DFT (PBE) gives a neutral Fe vacancy in Co4Al3Fe in Im-3m (32-atom cell) (remark: doubtful: the average over energy may be far from the value at the Fermi level itself, and can even change the other way) an electronic DOS in a window of about ±0.4 eV centered on the Fermi energy of 0.590 states/eV per atom and a DOS spin polarization near E_F of 9.59 %.